crystal & symmetry & case & functional & remark & ΔE$_{f}$ [eV] \\
\hline
BiYO$_{2}$Te & No. 107 & Y$_\text{i}$ (q = 0) center, 25-atom cell, from the pure elements & PET-OMat-S (machine-learned potential) & - & -0.65 \\
CsAuSe & No. 63 & Cs$_\text{Au}$ (q = 0) center, 24-atom cell, from the pure elements & GGA-PBE & - & -0.18 \\
Na2ZnS2 & Ibam & neutral Zn vacancy, 30-atom cell, from the pure elements & SevenNet-l3i5 (machine-learned potential) & - & 2.32 \\
LaScNb$_{2}$O$_{8}$ & No. 82 & V$_\text{O}$ (q = 0) center (site 2 of 2), 24-atom cell, from the pure elements & GGA-PBEsol & doubtful: it includes the strain energy of another functional's geometry & 5.55 \\